Crystal	Case	Method	Average length of the stretching bonds [Å]	Cartesian spring constant between the bonded atoms along the internuclear axis [eV/Å²]	Length of the H···Cl or H···N hydrogen bond [Å]
(0001) face of beta-Si3N4 carrying 6.0 NH2 sites and 6.0 NH sites per nm²	band of the symmetric N-H stretch of weakly hydrogen-bonded NH2 bonded to Hf and Si (one mode per cell) at the reacting site before the step N-H* + N-HfCl3* → (N)2HfCl2* + HCl (earlier: HfCl4 binds at N-H and loses Cl as HCl), 1.5 nm² supercell	r2SCAN+rVV10	1.014	40.5	2.35